DFT results

Compound  Symmetry  Functional  Remark  Result
NiCoV6  Pm-3, #200  r2SCAN meta-GGA  -  bulk modulus 222 GPa
Hf4ScN5  R-3m, #166  r2SCAN meta-GGA  -  field gradient Vzz (Sc) 0.13 ×10²¹ V/m²; field gradient's asymmetry (Sc) 0.00; quadrupole coupling size (Sc) 0.707 MHz; highest NQR line (Sc) 0.151 MHz
Ba4Pd3Ge  Pmm2  r2SCAN meta-GGA  -  electrons per atom (filled shells, Ge 4p) 3.8; band centre from the Fermi level (filled shells, Ge 4p) -1.49 eV
AgGeO3  Pmma, #51  HSE06 hybrid DFT  -  theoretical least direct gap 2.27 eV
InZnLa3  Cmcm, #63  r2SCAN meta-GGA  -  mean Bader charge (La) 0.85 e; mean Bader charge (Zn) -1.05 e; mean Bader charge (In) -1.50 e
MnFe3(PO4)4  Pc  r2SCAN+U  -  distance to the next valence band of its spin 0.18 eV
Y6Sb2AsTe3  C2/m, #12  r2SCAN+rVV10  -  states at Fermi level with spin-orbit coupling 0.34 per eV per atom
potassium dimesoperiodate (K4I2O9)  P6_3/mmc, #194  r2SCAN shifted to the HSE06 gap  -  onset of direct absorption at 1 per μm 5.14 eV; theoretical onset above band gap 1.12 eV; onset of direct absorption at 10 per μm 5.26 eV; direct absorption at 589 nm 0.00 per μm; efficiency of an ideal solar cell 0.5 μm thick by direct absorption 0.0 %
RuNiHf2Sb2  I-42d, #122  r2SCAN meta-GGA  -  elastic constant (C11) 253 GPa; elastic constant (C12) 95.7 GPa; elastic constant (C13) 95.5 GPa; elastic constant (C33) 251 GPa; elastic constant (C44) 75.2 GPa; elastic constant (C66) 74.8 GPa
C20H20N2O6  P-1  r2SCAN+SOC  -  valence spin splitting 0.00 meV; valence spin splitting coefficient α 0.00 eV Å; conduction spin splitting 0.00 meV; conduction spin splitting coefficient α 0.00 eV Å
Zn5Pd3Sr2  Ibam, #72  r2SCAN meta-GGA  -  permittivity at 633 nm (ε1) -15; permittivity at 633 nm (ε2) 13
Cu9Mn3Tb2P7  P-6, #174  r2SCAN meta-GGA  -  interband ε2 (0.5 eV) 14; interband ε2 (0.75 eV) 12; interband ε2 (1 eV) 17; interband ε2 (1.25 eV) 21; interband ε2 (1.5 eV) 24; interband ε2 (2 eV) 21
Co11Gd3B4  P6/mmm, #191  r2SCAN meta-GGA  -  nearest neighbours (Co–B) 2.04 Å; nearest neighbours (Co–Co) 2.42 Å; nearest neighbours (Gd–Co) 2.89 Å
NaCaDyF6  P3  HSE06 hybrid DFT  4f levels left out  theoretical least direct gap 9.92 eV
AgInBi2  P4/mmm  r2SCAN+rVV10  -  wavelength (dip in reflectance) 740 nm; reflectance (dip in reflectance) 64 %
Sr2BaF7  C2/m, #12  r2SCAN meta-GGA  -  field gradient Vzz (Ba) -1.90 ×10²¹ V/m²; field gradient's asymmetry (Ba) 0.17; quadrupole coupling size (Ba) 10.8 MHz; highest NQR line (Ba) 5.44 MHz; field gradient Vzz (Sr) 3.15 ×10²¹ V/m²; field gradient's asymmetry (Sr) 0.13
InY4AsTe2  P2/m, #10  r2SCAN+rVV10  -  band centre from the Fermi level (filled shells, As 4s) -11.04 eV; electrons per atom (filled shells, As 4p) 4.0; band centre from the Fermi level (filled shells, As 4p) -2.95 eV; electrons per atom (filled shells, Te 5s) 1.6; band centre from the Fermi level (filled shells, Te 5s) -12.28 eV; electrons per atom (filled shells, Te 5p) 4.5
K5BaNbP4  Cc  r2SCAN+rVV10  -  energy of formation -0.77 eV per atom
SrTe2  I4/mcm, #140  r2SCAN+rVV10  -  electron mass (in the ab plane) 0.31 m_e; electron mass (along c) 2.4 m_e
Al8Sr  I4/mmm, #139  r2SCAN meta-GGA  -  energy of formation 0.06 eV per atom
CuRbCsAs  P2_1/m, #11  r2SCAN+SOC  -  valence spin splitting 0.00 meV; valence spin splitting coefficient α 0.00 eV Å; conduction spin splitting 0.00 meV; conduction spin splitting coefficient α 0.00 eV Å
BiSc6Se5  C2/m  r2SCAN meta-GGA  -  colour CIELAB (L*) 56; colour CIELAB (a*) 1; colour CIELAB (b*) -10; colour CIELAB (C*) 10
ScPbNaF6  P-31c, #163  r2SCAN meta-GGA  -  electron mass (in the ab plane) 1.3 m_e; electron mass (along c) 0.78 m_e
Zr2N2Te  P-3m1, #164  r2SCAN meta-GGA  -  states at Fermi level with spin-orbit coupling 0.10 per eV per atom
Sc2Te5O13  P-1  r2SCAN+rVV10  -  electron density of states mass 1.7 m_e; effective density of conduction states at 300 K 5.7e+19 per cm³; distance to the next conduction band 0.18 eV; hole mass 2.4 m_e; hole density of states mass 4.0 m_e; effective density of valence states at 300 K 2e+20 per cm³
MoNaKF6  P-31c, #163  r2SCAN+U  -  quadrupole coupling size (Na) 1.10 MHz; highest NQR line (Na) 0.550 MHz; field gradient Vzz (Mo) 19.8 ×10²¹ V/m²; field gradient's asymmetry (Mo) 0.00; quadrupole coupling size (Mo) 10.5 MHz; highest NQR line (Mo) 3.16 MHz
GaZn2Ni5B2  P4/mbm, #127  r2SCAN meta-GGA  -  states at the Fermi level per eV per atom of its element (Ni 3d) 0.49; states at the Fermi level per eV per atom of its element (Zn 3d) 0.008; states at the Fermi level per eV per atom of its element (Ga 4s) 0.038; states at the Fermi level per eV per atom of its element (Ga 4p) 0.24; states at the Fermi level per eV per atom of its element (B 2p) 0.26
V4CrSe8  F-43m, #216  r2SCAN meta-GGA  -  states at the Fermi level 0.66 per eV per atom
Cu3Sr4Si  Pmm2, #25  r2SCAN meta-GGA  metallic, and in good metals electrons carry most of the heat  bulk over shear modulus 1.81; longitudinal sound speed 3.65 km/s; transverse sound speed 2.06 km/s; mean sound speed 2.29 km/s; Debye temperature 224 K; minimum lattice thermal conductivity 0.47 W/(m K)
Cu17Ca2  R-3m, #166  r2SCAN meta-GGA  -  absorption of a small sphere in water (400 to 700 nm) 23 μm²/μm³; absorption of a small sphere in water (700 to 1350 nm) 2.2 μm²/μm³
Ta4Nb4Ru  I4/mmm  r2SCAN meta-GGA  -  interband ε2 (3 eV) 18; interband ε2 (5 eV) 17
TiInCu3S4  P2_1/m, #11  r2SCAN meta-GGA  -  hole mass (along b) 0.67 m_e; hole mass (along a) 1.3 m_e; hole mass (normal to the ab plane) 15 m_e